r2SCAN ΔSCF run on hexagonal La2O3 [P-3m1], Al on La's site next to Y on La's site, charge 0, atom: Al with 4 O at 1.79 to 1.81 Å and 1 Y at 3.22 Å, part of the defect (remark: such values missed their lab check, which had only other elements) finished: Al 2p BE shift referenced to the aluminum-on-lanthanum defect with charge 0 = -0.01 eV, Al 2p BE shift due to initial-state effects, relative to the Al-on-La defect at q = 0 = -0.02 eV, final-state relaxation contribution to the Al 2p BE shift (reference: Al on the La sublattice at charge 0) = 0.01 eV
PBEsol ΔSCF on HSE06+D3(BJ) geometries run on amorphous Al₂O₃/monolayer WSe₂ stack, Al atom (bonded to 5 O at 1.83 to 1.99 Å; 1.8 Å from the defect's centre; 2.2 Å into the amorphous Al2O3 from the interface) at an O dangling bond (backed by one Al) (charge -1; 1.4 Å into the amorphous Al2O3 from the interface) in a stack (remark: atoms' shifts narrowly missed their lab check; one small model of the interface; includes a wider rearrangement of the stack; a bond of the stack has broken; the frozen core made Al's shifts 12% off in test molecules) finished: Al 2p binding energy shift relative to the average inside the defect-free amorphous Al₂O₃ = -0.05 eV, initial-state term of the Al 2p XPS chemical shift, measured from the mean peak position within the amorphous Al₂O₃ layer of the model without the defect = 0.03 eV, final-state contribution to the Al 2p core-level shift relative to the mean line inside defect-free amorphous Al₂O₃ = -0.08 eV
HSE06 ΔSCF on r2SCAN geometries run on c-diindium trioxide, Al(In)-Zr(In) complex, charge +1, on the In site with 6 O at 2.18 Å and the In site with 6 O at 2.13 to 2.23 Å, atom: Al with 6 O at 1.96 to 2.03 Å, part of the defect (remark: such values missed their lab check, which had only other elements) finished: Al 2p BE shift referenced to the aluminum-on-indium defect with charge 0 = 0.34 eV
r2SCAN ΔSCF on HSE06 geometries run on Al2O3 on Ge(001), Al atom (bonded to 5 O at 1.79 to 1.98 Å; 3.4 Å from the defect's centre; 2.9 Å into the amorphous Al2O3 from the interface) at a Ge dangling bond (backed by three Ge) (charge +1; 0.3 Å into the Ge from the interface) in a stack (remark: atoms' shifts narrowly missed their lab check; one small model of the interface; includes a wider rearrangement of the stack; the frozen core made Al's shifts 12% off in test molecules) finished: Al 2p binding energy shift relative to the average inside the defect-free amorphous Al₂O₃ = 0.52 eV
r2SCAN ΔSCF run on 2H-aluminium nitride, Be(Al) defect, charge -1, atom: Al with 4 N at 1.86 to 1.93 Å, 3.0 Å from the defect (remark: such values missed their lab check, which had only other elements) finished: Al 2p core-level shift relative to the perfect crystal = -0.59 eV, initial-state term of ΔEB(Al 2p) (defective minus perfect crystal) = -0.58 eV, final-state contribution to the Al 2p core-level shift relative to the perfect crystal = -0.01 eV
r2SCAN ΔSCF run on 4H-carborundum, Al(Si)-Hᵢ complex, 4H polytype, charge 0, on the Si site with 4 C at 1.88 to 1.89 Å, atom: Al with 1 H at 1.71 Å and 3 C at 1.90 to 1.94 Å, part of the defect (remark: such values missed their lab check, which had only other elements) finished: Al 2p BE shift referenced to the aluminum-on-silicon defect with charge -1 = 1.27 eV, Al 2p BE shift due to initial-state effects, relative to the Al-on-Si defect at q = -1 = 1.24 eV, final-state relaxation contribution to the Al 2p BE shift (reference: Al on the Si sublattice at charge -1) = 0.03 eV
r2SCAN ΔSCF run on HfSiO4 [I41/amd], Al on Si's site next to Ti on Hf's site, charge -1, atom: Al with 4 O at 1.72 to 1.75 Å, part of the defect (remark: such values missed their lab check, which had only other elements) finished: Al 2p BE shift referenced to the aluminum-on-silicon defect with charge -1 = 0.18 eV, Al 2p BE shift due to initial-state effects, relative to the Al-on-Si defect at q = -1 = 0.24 eV, final-state relaxation contribution to the Al 2p BE shift (reference: Al on the Si sublattice at charge -1) = -0.06 eV
r2SCAN ΔSCF on HSE06 geometries run on amorphous HfO₂ on an amorphous Al₂O₃ substrate, Al atom (bonded to 5 O at 1.71 to 2.10 Å; 3.3 Å from the defect's centre; 0.9 Å into the amorphous Al2O3 from the interface) at an O vacancy with added F (charge +1; 0.1 Å into the amorphous Al2O3 from the interface) in a stack (remark: atoms' shifts narrowly missed their lab check; one small model of the interface; includes a wider rearrangement of the stack; atoms move off their sites; the frozen core made Al's shifts 12% off in test molecules) finished: change in the same atom's Al 2p binding energy on introducing the defect = 0.08 eV
HSE06 ΔSCF on r2SCAN geometries run on rhombohedral lanthanum aluminium oxide, N(O)-N(O) complex, charge 0, atom: Al with 4 O at 1.81 to 1.97 Å and 2 N at 1.86 to 1.89 Å, 1.9 Å from the defect (remark: such values missed their lab check, which had only other elements) finished: Al 2p core-level shift relative to the perfect crystal = -0.84 eV